At the r²SCAN+D3(BJ) level, zirconium tin selenide (ZrSn3Se8) (P2/m, No. 10) shows a formation energy of -0.70 eV per atom.
According to DFT-LDA, NbCu (P63/mmc) (remark: without LO-TO splitting) has a highest-frequency Γ mode without LO–TO splitting of 369 cm⁻¹.